DFT results

Compound & Space group & Functional & Remark & ΔH$_f$ [eV per atom] \\
\hline
CrN$_4$Ti$_3$ & #166 & SevenNet-0 (machine-learned potential) & - & -1.4 \\
Ge$_3$OTi$_5$ & #193 & DFT-LDA & doubtful: it includes the strain energy of another functional's geometry & -1.3 \\
In$_4$N$_3$P & #8 & r²SCAN & - & -0.1 \\
ordered Mg$_{0.5}$Zn$_{0.5}$S$_{0.25}$Te$_{0.75}$ & #160 & HSE & - & -0.8 \\